Simulation summary

Formula & Case & Method & Remark & Energy of the crystal that it was cut from relative to the bulk monoclinic (P21/c) phase [meV per cation] \\
\hline
free-standing (110) slab of tetragonal (P42/nmc) Hf$_{0.5}$Zr$_{0.5}$O$_2$ with 2 cation layers & hkl in the 3.6 × 3.6 × 5.2 Å setting, alternating-plane Hf/Zr ordering, in-plane lattice free to relax, areas as cut from the crystal, unpassivated & r2SCAN+rVV10 & not checked against measurements & 94.9 \\
vacuum-separated ZrO$_2$ (101) slab containing 5 cation planes and constructed from the non-centrosymmetric orthorhombic structure (space group Pca2_1) & without surface passivation, polar axis along [001] & PBEsol on r2SCAN+rVV10 geometries & not checked against measurements & 52.3 \\
a free-standing (111) film of 3 cation layers cut from polar orthorhombic (Pca21) HfO2 & polar axis c, with 4 × (O replaced by 2 F) on each face per 45 Å² cell & one-shot HSE06 on r2SCAN+rVV10 orbitals and geometries & not checked against measurements & 71.9 \\